Simulation summary

RPBE on r²SCAN geometries predicts that Ag migration by the interstitial mechanism in W2C (space group P-31m) (remark: not checked against measurements) has a migration barrier (within the (001) plane) of 1.44 eV, a upper bound on the migration barrier (in all three dimensions) of 3.23 eV and a solution energy at the highest saddle (against bulk Ag) of 7.61 eV.